DFT results

[r2SCAN+U] MnSn₂F₁₁ in C2, monoclinic: b-axis hole mass m_h,b = 23 m_e, valence-band hole effective mass at an angle of 13° to c = 36 m_e, hole effective mass at 13° from the a* axis = 49 m_e
[r2SCAN] Pd₃S₂ in C2/c, monoclinic: ω_p = 2.39 eV, Fermi-surface rms average of v_F = 2.85 ×10⁵ m/s, resistivity–mean free path product (ρλ) = 26.5 ×10⁻¹⁶ Ω m², minimum unscreened plasma frequency = 1.95 eV, maximum plasma frequency = 2.86 eV, resistivity–mean free path product along the best axis = 19.8 ×10⁻¹⁶ Ω m²
[r2SCAN] Ca₈IrAu₂ in Cm, monoclinic: occupation n_5d per Ir atom = 8.9, occupied Ir 5d band centre relative to E_F = -2.12 eV, occupation n_5d per Au atom = 9.8, occupied Au 5d band centre relative to E_F = -4.82 eV
[r2SCAN+rVV10 shifted to the HSE06 gap] Cu2HfSe3 in P21/m: static index of refraction (electronic only) = 2.99, ion-clamped dielectric constant = 8.96, index of refraction at 589 nm = 3.18, Δn(λ → ∞) = 0.489, birefringence at a wavelength of 589 nm = 0.800, direct-transition absorption onset at α = 1 × 10⁴ cm⁻¹ = 1.16 eV
[r2SCAN] Li₂Mg₂Rh₂InGa in P4̄m2, tetragonal: ε_2^inter(3 eV) = 6.4, ε_2^inter(5 eV) = 4.0
[r2SCAN+U+rVV10] RbNaNi2Cl8 in R-3: E(VB) − E(VB−1) in the spin channel of the valence-band maximum = 0.00 eV
[r2SCAN] AgZrSnS4 in Imma: unscreened Drude ħω_p = 2.42 eV, lowest unscreened intraband plasma energy over electric-field directions = 1.77 eV, lowest plasmon energy = 0.94 eV, width Δ(ħω) of the transparency band above the plasmon = 0.24 eV, solar absorptance α_s (opaque) = 70 %, visible light transmittance of a 10 nm film = 61 %
[r2SCAN+rVV10] BaGeSe₃ in P2₁/c, monoclinic: average Bader charge of Ba = 1.51 e, average Bader charge of Ge = 0.98 e, average Bader charge of Se = -0.83 e
[HSE06] Cs₂HfI₂Br₄ in I4/mmm, tetragonal: theoretical energy gap = 3.61 eV
[r2SCAN] BiO₂ (dibismuth tetroxide) in C2/c, monoclinic: C44 = 69.1 GPa, C55 = 58.5 GPa, C66 = 37.2 GPa, C15 = -27.2 GPa, C25 = -1.4 GPa, C35 = -42.8 GPa
[r2SCAN] FeCo14Ge in P4/mmm: occupation n_3d per Fe atom = 6.7, occupied Fe 3d band centre relative to E_F = -3.03 eV, occupation n_3d per Co atom = 7.8, occupied Co 3d band centre relative to E_F = -2.87 eV, occupation n_4s per Ge atom = 1.5, occupied Ge 4s band centre relative to E_F = -10.17 eV
[r2SCAN] TbCu4Al8 in I4/mmm: ε_2^inter(0.5 eV) = 78, ε_2^inter(0.75 eV) = 76, ε_2^inter(1 eV) = 51, ε_2^inter(1.25 eV) = 49, ε_2^inter(1.5 eV) = 39, ε_2^inter(2 eV) = 33
[r2SCAN] Pd₂PtZn₄ in Cmmm, orthorhombic: occupation n_4d per Pd atom = 9.6, occupied Pd 4d band centre relative to E_F = -3.45 eV, occupation n_5d per Pt atom = 9.4, occupied Pt 5d band centre relative to E_F = -3.34 eV, occupation n_3d per Zn atom = 10, occupied Zn 3d band centre relative to E_F = -7.41 eV
[r2SCAN] BaSO₃ (barium sulphite) in Pm, monoclinic: distance to the convex hull = 100 meV/atom, cohesive energy E_c = 5.05 eV/atom, density ρ = 4.33 g/cm^3; vs experimental value: BaSO3 (monoclinic, P21/m): density = 4.44 g/cm³ (298 K)
[r2SCAN+U] Co₃Mn₃V₂O₁₆ in P1, triclinic: C24 = 1.5 GPa, C25 = 2.0 GPa, C26 = -7.8 GPa, C34 = -4.1 GPa, C35 = -2.6 GPa, C36 = 0.6 GPa
[r2SCAN+rVV10] AsN₂Se₂ in C2/m, monoclinic: bulk elastic modulus = 19 GPa
[r2SCAN+rVV10] UOCl₄ in I4/m, tetragonal: electron m* (∥ c) = 26 m_e
[r2SCAN] SrSi(PO₄)₂ in C2/m, monoclinic: bulk elastic modulus = 95 GPa
[r2SCAN] MgZr₃Pd₁₂ in P4/mmm, tetragonal: volume-normalised absorption cross-section of a small spherical particle in water over 400–700 nm = 9.0 μm²/μm³, volume-normalised absorption cross-section of a small spherical particle in water over 700–1350 nm = 2.0 μm²/μm³
[r2SCAN+rVV10] LiPdCl₄ in P2₁/c, monoclinic: electron mass parallel to the a-axis = 8.8 m_e, electron effective mass along the b axis = 8.8 m_e, effective mass of electrons along the ab-plane normal = 21 m_e
[r2SCAN] Pd₂Ag₂Bi in C2/m, monoclinic: closest Ag–Ag contact distance = 2.76 Å, Pd–Ag nearest-neighbor distance = 2.84 Å, Pd–Bi nearest-neighbor distance = 2.86 Å
[r2SCAN] YPd₁₂Bi₃ in P4/mmm, tetragonal: volume-normalised absorption cross-section of a small spherical particle in water over 400–700 nm = 13 μm²/μm³, volume-normalised absorption cross-section of a small spherical particle in water over 700–1350 nm = 4.2 μm²/μm³
[r2SCAN+rVV10] Sr3InO in Pm-3m: C11 = 73.5 GPa, C12 = 29.7 GPa, C44 = 37.3 GPa
[r2SCAN] BaMg₅Sn₂ in Immm, orthorhombic: CIE 1976 lightness = 81, redness (a*) = 2, b* (CIELAB color) = -4, chroma (C*_ab) = 4
[r2SCAN+rVV10] GdZrSb in I4/mmm, tetragonal: logarithmic volume derivative of the magnetic moment = 0.14, inverse volume compressibility = 84.7 GPa
[r2SCAN+rVV10] Zn₂SnTe₄ in P4̄2m, tetragonal: Bader volume averaged over Zn sites = 17.1 Å3, Bader volume averaged over Sn sites = 25.8 Å3, Bader volume averaged over Te sites = 40.0 Å3
[r2SCAN] WFe₂Ni₆ in C2/m, monoclinic: occupation n_5d per W atom = 5.1, occupied W 5d band centre relative to E_F = -3.58 eV, occupation n_3d per Fe atom = 6.7, occupied Fe 3d band centre relative to E_F = -3.16 eV, occupation n_3d per Ni atom = 8.8, occupied Ni 3d band centre relative to E_F = -2.24 eV
[r2SCAN] Hf₂TiIn in P4/mmm, tetragonal: unscreened Drude ħω_p = 2.66 eV, lowest plasmon energy = 14.46 eV, −Re(ε)/Im(ε) at a wavelength of 633 nm = 0.08, solar absorptance α_s (opaque) = 40 %, visible light transmittance of a 10 nm film = 23 %, absorptive part ε_2 of the interband dielectric function averaged from 800 to 2500 nm = 48
[r2SCAN+rVV10] Cs₃Sr₂I₂Cl₅ in I4/mmm, tetragonal: average Bader charge of Cs = 0.86 e, average Bader charge of Sr = 1.59 e, average Bader charge of I = -0.80 e, average Bader charge of Cl = -0.84 e
[r2SCAN] CsSmP₄O₁₂ in P2₁/c, monoclinic: average Bader charge of Cs = 0.91 e, average Bader charge of Sm = 2.40 e, average Bader charge of P = 3.87 e, average Bader charge of O = -1.57 e
[r2SCAN] Rh₅PdAl₄ in P4/mmm, tetragonal: reflectivity (450 nm) = 51 %, reflectivity (550 nm) = 53 %, reflectivity (633 nm) = 60 %, reflectivity (650 nm) = 61 %
[r2SCAN] Sc₂Ni₃Zn in P6₃/mmc, hexagonal: Zn-site field-gradient asymmetry parameter = 0.00, magnitude of C_Q(Zn) = 13.1 MHz, highest NQR transition frequency for Zn = 3.94 MHz